Simulation summary

formula, space group, theory, result
CuPtSbS2, Cmc21, r²SCAN, density 7.72 g/cm³; energy above competing phases -24 meV/atom; cohesive energy 4.06 eV/atom; states at Fermi level 0.07 per eV per atom
InO(NO3), Pcca, r2SCAN+rVV10, density 4.95 g/cm³; energy above competing phases 61 meV/atom; cohesive energy 4.02 eV/atom